When a Ga atom (with a share of the trapped electrons; neighbours O at 1.82, 1.85 and 1.88 Å; nearest metal In at 2.65 Å; 1.9 Å from the defect) at an O vacancy holding one H (charge -1; as H on metal; the missing O was bonded to 2 In and 1 Ga; nearest metals Ga at 1.9 Å, In at 2.0 Å, In at 2.2 Å, Zn at 3.3 Å and Zn at 3.4 Å) in low-density a-InGaZnO₄ (ρ = 4.75 g/cm³) is calculated with r2SCAN (remark: such values missed their lab check; a learned potential made the glass; the structure isn't a minimum in HSE06; metals trap two of the electrons, and in HSE06 such forms are almost never as stable as charge +1), the C_Q(⁷¹Ga) is 11.1 MHz and the asymmetry parameter η of the electric field gradient tensor is 0.64.